Calculated properties

formula & case & method & remark & Arrhenius desorption activation energy of the intact molecule at 250 °C [eV] & log10 of the rate coefficient for molecular desorption in s⁻¹ at 150 °C & log10 of the rate coefficient for molecular desorption in s⁻¹ at 250 °C & log10 of the rate coefficient for molecular desorption in s⁻¹ at 350 °C \\
\hline
amorphous SiO2 surface with an OH density of 4.1 nm⁻² & HfCl4 adsorbed on a full inhibitor layer of tris(dimethylamino)(methyl)silane (bound by SiMe(NMe2)3 + H* → SiC5H15N2* + C2H7N; 1.4 per nm²), 1.45 nm² surface unit cell & transition-state theory on HSE06-D3(BJ)//r2SCAN+rVV10 & not checked against measurements; one patch of a glass that a learned potential made; the slab has a lower form; with estimated vibrations & 0.84 & 7.2 & 9.2 & 10.4 \\